Computed values

| formula | case | method | remark | result |
|---|---|---|---|---|
| a-Zr2Al2O7 | reaction Zr-O + HF → Zr-F + H-O of one molecule with one Zr-O bond, at one 2.22 Å bond picked for a low product, with the attacked Zr bonded to 7 O, and the leaving O to 3 Zr at angles of 87° and 104° to the bond, in the product | r²SCAN+rVV10 | a learned potential made the glass; other bonds change too; the molecule splits at another bond first | net charge on the attacked Zr by Bader partitioning 2.70 e; QTAIM charge of the leaving O atom -1.39 e; AIM charge on the fluorine atom from the reactant molecule -0.80 e; atoms-in-molecules (AIM) net charge of the transferred hydrogen 0.65 e |
| a-ZrSiO4 | reaction Zr-O + H2O → Zr-OH + H-O of one molecule with one Zr-O bond, at one 2.09 Å bond picked for a low transition state, with the attacked Zr bonded to 5 O, and the leaving O to 3 Zr at angles of 98° and 149° to the bond, in the product | r²SCAN+rVV10 | a learned potential made the glass; other bonds change too; the attacked bond doesn't fully break | net charge on the attacked Zr by Bader partitioning 2.68 e; QTAIM charge of the leaving O atom -1.33 e; AIM charge on the oxygen atom from the reactant molecule -1.35 e; atoms-in-molecules (AIM) net charge of the transferred hydrogen 0.63 e |
| a-ZrO2 | reaction Zr-O + NH3 → Zr-NH2 + H-O of one molecule with one Zr-O bond, at one 2.05 Å bond picked as typical, with the attacked Zr bonded to 7 O, and the leaving O to 3 Zr at angles of 98° and 140° to the bond, before the molecule comes | r²SCAN+rVV10 | a learned potential made the glass | net charge on the attacked Zr by Bader partitioning 2.67 e; QTAIM charge of the leaving O atom -1.34 e |